r²SCAN with HSE06 band edges gives Si_{Al} in YAP (AlYO3) a transition level above valence band (+1/-3) of 6.57 eV and a transition level below conduction band (+1/-3) of 0.79 eV.
HSE06 hybrid DFT gives a (100)-oriented surface of CsI4 in P2_1/c, no. 14 (terminated by a half layer of I over a half layer of I and I, from the bulk band edges) an electron affinity of 3.99 eV.
r2SCAN meta-GGA predicts that a (010)-oriented surface of Zn2CuLa in Cmcm, no. 63 (terminated by La over 2 Zn) has a surface energy of 0.95 J/m².
DD-RSH-CAM gives a vanadium antisite on the hafnium site in cubic V2HfO7 in Pa-3, no. 205 a transition level above valence band (+1/0) of 1.77 eV, a transition level below conduction band (+1/0) of 4.31 eV, a transition level above valence band (0/-1) of 3.20 eV and a transition level below conduction band (0/-1) of 2.89 eV.